Ag5BiS5 (space group C2/m) was studied in r2SCAN, where its ΔHf equals -0.1 eV per atom. Within r²SCAN+U, Y4Ni3FeO12 (space group P-1) is found to have a ρ × λ (worst axis) of 87.6 ×10⁻¹⁶ Ω m² and a charge-current spin polarization Pj of 100 %. Within r2SCAN, Mg3Ag6In2 (space group C2/m) is found to have a N_4d(EF) of Ag in states/(eV·Ag atom) of 0.039, a N_5s(EF) of In in states/(eV·In atom) of 0.072 and a N_5p(EF) of In in states/(eV·In atom) of 0.65. CsCaI2Cl (space group P4/mmm) was studied in r²SCAN+rVV10, where its magnitude of the Ca quadrupole coupling constant equals 2.83 MHz, its highest Ca NQR frequency equals 0.607 MHz, its Vzz(I) equals 11.7 ×10²¹ V/m², its ηQ(I) equals 0.49, its magnitude of the I quadrupole coupling constant equals 195 MHz and its highest I NQR frequency equals 56.2 MHz. Pd2RhSb (space group P4/mmm) was studied in r2SCAN, where its ⟨V_Bader⟩(Pd) equals 15.4 Å³, its ⟨V_Bader⟩(Rh) equals 15.8 Å³ and its ⟨V_Bader⟩(Sb) equals 16.5 Å³. FePdPt2 (space group P4/mmm) was studied in r2SCAN, where its ΔHf equals -0.3 eV per atom. Within r2SCAN, Sc4RhCu3 (space group Pmmm) is found to have a volume of 17 Å^3/atom. Within r²SCAN+rVV10 shifted to the HSE06 gap, RbK2PaS4 (space group P2/m) is found to have a n (λ = 589 nm, E at 54° to a) of 2.03, a refractive index nb at 589 nm of 2.21 and a refractive index at 589 nm at 34° to the c axis of 2.27. Y2ScRhAl3Ge2 (space group Amm2) was studied in r2SCAN, where its CIELAB lightness L* equals 75, its CIELAB red-green coordinate a* equals 1, its yellowness (b*) equals -2 and its CIELAB chroma C* equals 2. Y6TeS12 (space group R-3) was studied in r2SCAN, where its elastic stiffness C15 equals -0.5 GPa. BaPdZrSe3 (space group P21/m) was studied in r²SCAN+rVV10, where its first-neighbor distance r(Pd–Se) equals 2.50 Å, its first-neighbor distance r(Zr–Se) equals 2.61 Å and its first-neighbor distance r(Ba–Se) equals 3.23 Å. Pb2PtO4 (space group Pbam) was studied in r2SCAN, where its energy above hull (E_hull) equals 5 meV per atom, its cohesive energy equals 4.26 eV per atom, its mass per unit volume equals 9.67 g/cm3 and its ΔEf with SOC equals -0.970 eV per atom. V2RuGa (space group F-43m) was studied in r2SCAN, where its imaginary part of the interband dielectric function at 0.5 eV equals 1.8, its imaginary part of the interband dielectric function at 0.75 eV equals 1.0, its imaginary part of the interband dielectric function at 1 eV equals 5.0, its imaginary part of the interband dielectric function at 1.25 eV equals 26, its imaginary part of the interband dielectric function at 1.5 eV equals 33 and its imaginary part of the interband dielectric function at 2 eV equals 37. Ba2AlSbAs (space group P21/m) was studied in r²SCAN+rVV10, where its R at λ = 450 nm equals 33 %, its R at λ = 550 nm equals 29 %, its R at λ = 633 nm equals 28 % and its R at λ = 650 nm equals 29 %. LaY2N3 (space group C2/m) was studied in r2SCAN, where its bulk modulus B equals 153 GPa. Cd2PdO4 (space group Pbam) was studied in r2SCAN, where its Bader partial charge averaged over Cd sites equals 1.30 e, its Bader partial charge averaged over Pd sites equals 1.48 e and its Bader partial charge averaged over O sites equals -1.02 e. Within r2SCAN, the 119Sn Mössbauer effect in MnPt5Sn (space group P4/mmm) is found to have a tin isomer shift referenced to SnO2 or CaSnO3 of 1.40 mm/s, a Mössbauer quadrupole splitting of tin of 0.59 mm/s, a Vzz(Sn) of -7.17 ×10²¹ V/m² and a ηQ(Sn) of 0.00. RuIr (space group Pmma) was studied in r2SCAN, where its ⟨V_Bader⟩(Ru) equals 12.8 Å³ and its ⟨V_Bader⟩(Ir) equals 14.9 Å³. CeAg2CuCl8 (space group P-1) was studied in r²SCAN+U+rVV10, where its theoretical electronic band gap equals 0.6 eV. Within r2SCAN, Ca2Zn5Al (space group Cmcm) is found to have a ΔHf of -0.3 eV per atom. Within r2SCAN, Zr4CuZn (space group I422) is found to have a ⟨V_Bader⟩(Zr) of 19.5 Å³, a ⟨V_Bader⟩(Cu) of 19.0 Å³ and a ⟨V_Bader⟩(Zn) of 19.2 Å³. Within r2SCAN, NaHg2AcF8 (space group P2/m) is found to have a theoretical direct band gap with SOC of 2.88 eV. Within r2SCAN, LaPrZr2O7 (space group Imma) is found to have an effective mass of holes in the b direction of 1.6 m0, a hole mass parallel to the c-axis of 1.9 m0 and a hole effective mass along a of 1.9 m0. Sr2NiAl4Ge2 (space group I4/mmm) was studied in r2SCAN, where its N(EF) equals 0.19 per eV per atom.